Calculations on ordered ZnSe₀.₅S₀.₂₅Te₀.₂₅ (No. 6) with PET-MAD-S 1.6 (machine-learned potential) yield a polycrystalline shear modulus in the Voigt-Reuss-Hill approximation of 28.97 GPa, a modulus of elasticity (Hill average) of 74.72 GPa, a max. Γ phonon freq. (computed cell) of 283.0 1/cm, a ΔE_mix vs. Amm2 Zn₄Se₃Te and Amm2 Zn₄S₃Te of 3.367 meV/atom, a Poisson's ratio (Voigt–Reuss–Hill average) of 0.290 and a polycrystalline longitudinal sound velocity of 4.356 km s⁻¹.